First-principles data

When Co<sub>2</sub>Pr<sub>2</sub>B<sub>2</sub>Br in I4/mmm is calculated with DFT-r2SCAN, the relative area of the most exposed facet family in the Wulff construction is 84 % and the elongation of the equilibrium morphology is 1.